First-principles data

CSi<sub>3</sub> (P3m1, no. 156), neutral Si-site vacancy (V<sub>Si</sub>) (site 5 of 6), under -0.5% of biaxial strain in the (0001) plane, 32-atom cell, Si-rich; PBEsol (remark: doubtful); defect formation energy: 0.00 eV
BiSbBr<sub>6</sub> (C2, no. 5), atomically thin sheet, 2 layers; PET-MAD-S 1.6+D3(BJ) (machine-learned potential); cleavage energy: 0.20 J/m2
gamma-GaSe (R3m, no. 160); r²SCAN+D3(BJ); length of lattice vector a: 3.754 Å; unit cell dimension c: 24.08 Å; calculated density: 5.041 g/cm³; mean nearest-neighbour (NN) spacing: 2.443 Å; mean interlayer spacing ⟨d⟩: 8.028 Å [expt.: a = 3.74, c = 23.86 Å (hexagonal, c = 23.86 polytype); GaSe (hexagonal (lamellar)): density = 5.01 g/cm³]
magnesium zinc oxide (MgZn<sub>2</sub>O<sub>3</sub>) (R3, no. 146), neutral Mg-site vacancy (V<sub>Mg</sub>) (site 1 of 2), 24-atom cell; PBEsol; average outward movement of the atoms coordinating the defect site: 0.201 Å; displacement d<sub>max</sub> of the most displaced host atom: 0.220 Å
lacunar spinel GaV<sub>4</sub>S<sub>8</sub> (F-43m, no. 216), (001) surface, 14.6 Å film; r²SCAN (remark: doubtful: it includes the strain energy of another functional's geometry); surface energy γ: 0.38 J/m2
Al<sub>2</sub>NP (R3m, no. 160), (11-20) surface, 3.4 Å film; PBE; E<sub>vac</sub> − E<sub>VBM</sub>: 5.86 eV
copper niobium oxide (CuNbO<sub>3</sub>) (C2/m, no. 12), (100) surface, 10.2 Å film; AM05; surface energy γ: 0.42 J/m2
GaAlSc<sub>2</sub>Mg<sub>2</sub>O<sub>8</sub> (Pm, no. 6); LDA; ΔE<sub>f</sub>: -3.30 eV/atom